Computed values

scalar-relativistic r2SCAN predicts that an isolated neutral Mo–W atom pair (lowest state identified, spin-unrestricted SCF) (remark: spin-contaminated, so the true ground state's may differ) has a net number of unpaired spins (0.8 Å apart) of 0.00, a net number of unpaired spins (0.9 Å apart) of 0.00, a net number of unpaired spins (1 Å apart) of 0.00, a net number of unpaired spins (1.1 Å apart) of 0.00, a net number of unpaired spins (1.2 Å apart) of 0.00 and a net number of unpaired spins (1.3 Å apart) of 0.00. scalar-relativistic LDA gives an isolated neutral Ar–La atom pair (lowest state identified, spin-unrestricted SCF) (remark: unlike r2SCAN's) a net number of unpaired spins (0.3 Å apart) of 3, a net number of unpaired spins (0.35 Å apart) of 3, a net number of unpaired spins (1.2 Å apart) of 3, a net number of unpaired spins (3 Å apart) of 1, a net number of unpaired spins (3.25 Å apart) of 1 and a net number of unpaired spins (3.5 Å apart) of 1. scalar-relativistic MP2 gives an isolated pair of neutral Si and Mn atoms (lowest electronic state found, spin-unrestricted) (remark: less sure, as one determinant describes the pair poorly; unlike r2SCAN's) a net number of unpaired spins (1.3 Å apart) of 1. scalar-relativistic r2SCAN predicts that an isolated neutral Kr–Pd atom pair (lowest state identified, spin-unrestricted SCF) has a net number of unpaired spins (0.3 Å apart) of 0.00, a net number of unpaired spins (0.35 Å apart) of 2, a net number of unpaired spins (0.45 Å apart) of 2, a net number of unpaired spins (0.5 Å apart) of 2, a net number of unpaired spins (0.7 Å apart) of 0.00 and a net number of unpaired spins (0.8 Å apart) of 0.00.